Computed values

Compound  Space group  Method  Result
TaNa2CsSe4  I-42m, tetragonal  PBEsol  bulk modulus B_0 19 GPa
Nb2O5  P-1, triclinic  r²SCAN+D3(BJ)  reciprocal of the direction-averaged inverse hole effective mass 2.606 m0